| formula | space group | functional | result | expt. |
|---|---|---|---|---|
| Zn3BN3 | #160 | r²SCAN | theoretical density 5.74 g/cm^3; E_compound − E_competing phases 136 meV atom⁻¹; E_coh per atom 3.85 eV/atom | - |
| La2CoSb3 | #194 | r2SCAN+rVV10 | theoretical density 7.03 g/cm^3; E_compound − E_competing phases 325 meV atom⁻¹; E_coh per atom 4.36 eV/atom; DOS(EF) 0.48 per eV per atom | - |
| NbGa3B2 | #38 | r²SCAN | theoretical density 6.20 g/cm^3; E_compound − E_competing phases 66 meV atom⁻¹; E_coh per atom 4.87 eV/atom; DOS(EF) 0.30 per eV per atom | - |
| AcFe5P3 | #63 | r²SCAN | theoretical density 7.42 g/cm^3; E_compound − E_competing phases 53 meV atom⁻¹; E_coh per atom 4.67 eV/atom; DOS(EF) 0.47 per eV per atom | - |
| tricobalt tetraselenide | #11 | r²SCAN | theoretical density 6.08 g/cm^3; E_coh per atom 3.66 eV/atom; DOS(EF) 0.305 per eV per atom | Co3Se4 (bornhardtite, Fd-3m): density = 6.17 g/cm³ |
| Hf3O5 | #4 | r²SCAN | theoretical density 10.43 g/cm^3; E_compound − E_competing phases 48 meV atom⁻¹; E_coh per atom 7.68 eV/atom; DOS(EF) 0.06 per eV per atom | - |
| Mn3FeGe3 | #2 | r²SCAN | theoretical density 7.28 g/cm^3; E_compound − E_competing phases 113 meV atom⁻¹; E_coh per atom 3.76 eV/atom; DOS(EF) 0.50 per eV per atom | - |
| bilayer ruthenate Ca3Ru2O7 | - | r²SCAN | theoretical density 4.97 g/cm^3; E_compound − E_competing phases 8 meV atom⁻¹; E_coh per atom 5.49 eV/atom; DOS(EF) 0.30 per eV per atom | - |
| Ti2SnO5 | #12 | r2SCAN+rVV10 | theoretical density 4.68 g/cm^3; E_compound − E_competing phases 46 meV atom⁻¹; E_coh per atom 6.30 eV/atom | - |
| CdTh5Se4 | #12 | r2SCAN+rVV10 | theoretical density 9.73 g/cm^3; E_compound − E_competing phases 83 meV atom⁻¹; E_coh per atom 5.74 eV/atom; DOS(EF) 0.73 per eV per atom | - |
| Ba2CuSe3 | #38 | r²SCAN | theoretical density 5.41 g/cm^3; E_compound − E_competing phases 104 meV atom⁻¹; E_coh per atom 4.16 eV/atom | - |
| VWO4 | Cmmm | r2SCAN+U | theoretical density 7.57 g/cm^3; E_compound − E_competing phases -20 meV atom⁻¹ | - |
| ZrWO5 | #2 | r2SCAN+rVV10 | theoretical density 6.83 g/cm^3; E_compound − E_competing phases 120 meV atom⁻¹; E_coh per atom 6.93 eV/atom | - |
| BiRuTcO6 | #149 | r²SCAN | theoretical density 7.24 g/cm^3; E_compound − E_competing phases 46 meV atom⁻¹; E_coh per atom 4.90 eV/atom | - |
| wurtzite GaAs | P63mc | r2SCAN+rVV10 | theoretical density 5.34 g/cm^3; E_coh per atom 3.48 eV/atom | GaAs (F-43m): cohesive energy = 651 kJ/mol (298 K, from formation enthalpies); GaAs (zincblende, F-43m): density = 5.316 g/cm³ (300 K) |
| monoclinic GaAlO3 | #12 | r²SCAN | theoretical density 4.89 g/cm^3; E_compound − E_competing phases 2 meV atom⁻¹; E_coh per atom 5.69 eV/atom | - |
| CaAs2O6 | #162 | r²SCAN | theoretical density 4.59 g/cm^3; E_compound − E_competing phases -73 meV atom⁻¹; E_coh per atom 4.70 eV/atom | - |
| Co4Si3 | #63 | r²SCAN | theoretical density 6.42 g/cm^3; E_compound − E_competing phases 180 meV atom⁻¹; E_coh per atom 4.93 eV/atom; DOS(EF) 0.36 per eV per atom | - |
| Y2CoVN4 | #5 | r²SCAN | theoretical density 5.61 g/cm^3; E_compound − E_competing phases 188 meV atom⁻¹; E_coh per atom 5.74 eV/atom | - |
| Sc2InN3 | #107 | r²SCAN | theoretical density 4.46 g/cm^3; E_compound − E_competing phases 57 meV atom⁻¹; E_coh per atom 5.57 eV/atom; DOS(EF) 0.09 per eV per atom | - |
| Ba3Re2O9 | #166 | HSE06 | theoretical density 7.82 g/cm^3 | - |
| rutile titania | #136 | r²SCAN | theoretical density 4.25 g/cm^3; E_compound − E_competing phases 14 meV atom⁻¹; E_coh per atom 6.77 eV/atom | density = 4.24 g/cm³ (rutile, specific gravity), cohesive energy = 6.63 eV per atom (rutile) |
| Ra5Pb2Te4 | R-3m | optB86b-vdW | theoretical density 6.97 g/cm^3; DOS(EF) 0.049 per eV per atom | - |
| Sr2Y2CP2 | #62 | r²SCAN | theoretical density 3.95 g/cm^3; E_compound − E_competing phases 139 meV atom⁻¹; E_coh per atom 4.74 eV/atom | - |